First-principles data

According to DFT (PBEsol), Na substituting for Ca in SrCaSi4 (P-3m1) (1 in 4) has a substitution energy of 1.45 eV.
According to r2SCAN+rVV10, $\mathrm{Cr_{Mo}}$ (next to 6 Mo, 4 Nb and 4 Ti) in Ti$_2$NbMo$_3$ (C2, No. 5) (1-in-12 replacement) has a substitution energy of 0.75 eV.
At the HSE06 hybrid DFT level, $\mathrm{Pb_{Al}}$ (site 4 of 4) in ScHf$_2$Al$_9$ (P4/mmm, No. 123) (1-in-36 replacement) shows a substitution energy of 1.70 eV.
At the r2SCAN+SOC level, neutral $\mathrm{V_{W}}$ in WMoSn (I4/mmm, No. 139) (30-site supercell) shows a DOS within ~0.4 eV of E$_F$ of 0.452 states/eV per atom.
According to DFT (PBEsol), the (1 1 0) facet of Ti$_3$Fe$_4$Ga (P4/mmm, No. 123) (slab thickness = 8.2 Å) has a calculated VBM–CBM gap of 0.00 eV.
According to HSE06 hybrid DFT, the (110) surface of Sc2NiAg (P4/mmm) (6.7 Å film) (remark: doubtful: it includes the strain energy of another functional's geometry) has a γ$_{surf}$ of 1.23 J m⁻².
At the BEEF-vdW level, $\mathrm{Ta_{Ti}}$ (14-fold site) in Ti$_6$Ga$_2$C (P-62m, No. 189) (1-in-18 replacement) (remark: doubtful: it includes the strain energy of another functional's geometry) shows a substitution energy of 0.28 eV.
At the PBEsol+DMFT level, $\mathrm{Sb_{Cr}}$ in AlB2-type CrB$_2$ (P6/mmm, No. 191) (1-in-8 replacement) shows a largest paramagnetic-state d-shell local moment at long times of 1.837 μ_B and a highest instantaneous on-site magnetic moment of the d electrons of 2.573 μ_B.